First-principles data

| crystal | case | theory | remark | result |
|---|---|---|---|---|
| α-AlF3(01-12), six-coordinated site | ligand transfer F* + BCl3 → Cl* + BFCl2, which hands Cl to a top Al atom (originally bonded to 6 F), 1.92 nm² cell | r2SCAN+rVV10 | not checked against measurements | ΔE_ads before reaction (negative if bound) -1.08 eV; energy of reaction between the separated reactants and the separated products -0.25 eV; energy of the adsorbed products relative to the separated reactants, before desorption -0.87 eV; E_des(product) 0.61 eV |
| SiO2(101) (α-cristobalite, 4.9 single silanols/nm²) | reaction O-WF5* + H2Se → O-WF4(SeH)* + HF (co-reactant's ligand exchange; following O-H* + WF6 → O-WF5* + HF; the grafted W is bonded to one O of the surface), 1.63 nm² cell | HSE06-D3(BJ)//r2SCAN+rVV10 with a ωB97M-V cluster correction | not checked against measurements | ΔE_ads of the pre-reaction complex (negative when bound) -0.42 eV; net energy change from isolated reactants to isolated products 0.69 eV; energy of reaction with all products still adsorbed, relative to the isolated reactants 0.24 eV; ΔE_des (gaseous product) 0.45 eV |
| 2×2 Al adatom structure of clean AlN(000-1) | reaction B(C2H5)3(g) → B(C2H5)2* + C2H5* (dissociative adsorption; B(C2H5)2 goes to the N rest atom and C2H5 to the Al adatom) at an adatom and the nearest rest atom (bare Al and bare N), 1.00 nm² cell | HSE06-D3(BJ)//r2SCAN+rVV10 | not checked against measurements | adsorption energy of the reactant before it reacts (negative values mean binding) -1.98 eV; E_rxn (product vs. separated reactants) -3.54 eV |
| Ge(111) with one H on each top Ge atom | etch step (*Ge)GeH2Cl + H(g) → *Ge• + GeH3Cl(g) (H• breaking the last Ge-Ge back bond), 1.25 nm² cell | HSE06-D3(BJ)//r2SCAN+rVV10 with a CCSD(T) cluster correction | not checked against measurements | ΔE_ads before reaction (negative if bound) 0.00 eV; energy of reaction between the separated reactants and the separated products -0.80 eV; energy of the adsorbed products relative to the separated reactants, before desorption -1.15 eV; E_des(product) 0.34 eV |
| Cl-covered Ge(001)-2×1 | reaction BH3(g) + Cl* → BH2* + HCl(g) (exchange with a surface group; the two bonds swap partners) at a surface Sn atom next to Ge, 2.56 nm² cell | rev-vdW-DF2//r2SCAN+rVV10 | not checked against measurements | adsorption energy of the reactant before it reacts (negative values mean binding) -0.45 eV; E(separated products) − E(separated reactants) 0.15 eV |
| adsorbate-free GaN(10-10) | reaction AsH3(g) → AsH2* + H* (dissociative adsorption; AsH2 goes to the Ga atom and H to the N atom) at two top atoms that face each other across a trough (bare Ga and bare N), 1.32 nm² cell | rev-vdW-DF2//r2SCAN+rVV10 | not checked against measurements | adsorption energy of the reactant before it reacts (negative values mean binding) -0.73 eV; E_rxn (product vs. separated reactants) -1.83 eV |
| amorphous Al2O3 film surface carrying 7.2 fluorine atoms per nm² | ligand transfer F* + HI → I* + HF, which hands I to a top Al atom (originally bonded to 2 O and 2 F), 1.11 nm² cell | HSE06-D3(BJ)//r2SCAN+rVV10 | not checked against measurements; one patch of a glass that a learned potential made; the surface is metastable, as it has a lower form | ΔE_ads before reaction (negative if bound) -0.66 eV; energy of reaction between the separated reactants and the separated products 0.14 eV; energy of the adsorbed products relative to the separated reactants, before desorption -0.01 eV; E_des(product) 0.15 eV |
| Cl-terminated Si(100)-(2×1) (one Cl per dimer atom) | etch step (*Si)2(*SiCl)Si• + PF5(g) → (*Si)2(*SiCl)SiF + PF4(g) (the dangling bond taking F from PF5), 1.18 nm² cell | HSE06-D3(BJ)//r2SCAN+rVV10 with a ωB97M-V cluster correction | not checked against measurements | ΔE_ads prior to reaction (< 0 when bound) -0.23 eV; net energy change from isolated reactants to isolated products -0.15 eV; reaction energy ΔEr (free reactants to adsorbed products, desorption excluded) -0.41 eV; E_des of the gaseous product 0.26 eV |
| β-Si3N4(0001) with 6.0 NH2 and 6.0 NH per nm² | reaction N-SiH2Cl* + N → N-SiHCl* + NH (hydrogen abstraction by a radical; following N-H* + SiH2Cl2 → N-SiH2Cl* + HCl; the grafted Si is bonded to one NH of the surface), 1.50 nm² cell | rev-vdW-DF2//r2SCAN+rVV10 | not checked against measurements; no other adsorption site was searched | ΔE_ads of the pre-reaction complex (negative when bound) -0.13 eV |
| HfF4(100) | ligand transfer F* + TiCl4 → Cl* + TiFCl3, which hands Cl to a top Hf atom (originally bonded to 6 F; already with 1 Cl in place of as many F), 1.52 nm² cell | RPBE//r2SCAN+rVV10 | not checked against measurements | ΔE_ads before reaction (negative if bound) 0.95 eV; energy of reaction between the separated reactants and the separated products 0.41 eV; energy of the adsorbed products relative to the separated reactants, before desorption 0.97 eV; E_des(product) -0.56 eV |
| H-covered 3C-SiC(001) 2×1 surface | reaction CH4(g) + H* → CH3* + H2(g) (exchange with a surface group; the two bonds swap partners) at a surface Si atom, 1.52 nm² cell | ωB97M-V//r2SCAN+rVV10 | not checked against measurements | adsorption energy of the reactant before it reacts (negative values mean binding) -0.13 eV; E(separated products) − E(separated reactants) 0.31 eV; E(adsorbed products) − E(separated reactants), before desorption 0.26 eV; energy required to desorb the gaseous product 0.04 eV |
| uncovered InP(110) surface | reaction H2S → SH* + H* (dissociative adsorption), 1.47 nm² cell | r2SCAN+rVV10 | not checked against measurements | adsorption energy of the reactant before it reacts (negative values mean binding) -0.89 eV; E_rxn (product vs. separated reactants) -1.16 eV |